Calculated properties

| compound | symmetry | case | functional | result |
|---|---|---|---|---|
| titanium diantimonide | P4/nmm | - | r2SCAN meta-GGA | density of states within about 0.2 eV of the Fermi level 0.469 states/eV per atom; Drude plasma energy (mean over directions) 3.414 eV; Drude plasma energy (in the basal plane) 4.057 eV; Drude plasma energy (along c) 1.435 eV; resistivity times mean free path, ρλ (mean over directions) 21.50 10⁻¹⁶ Ω m²; resistivity times mean free path, ρλ (in the basal plane) 15.32 10⁻¹⁶ Ω m² |
| hcp elemental magnesium | - | uniaxial [11-20] strain of -3.6%, laterally clamped | AM05 | density of states within about 0.2 eV of the Fermi level 0.393 states/eV per atom; mean Fermi velocity 9.211 10⁵ m/s; Drude plasma energy (mean over directions) 7.596 eV; resistivity times mean free path, ρλ (mean over directions) 9.666 10⁻¹⁶ Ω m²; uniaxial stress, positive in tension -2.518 GPa |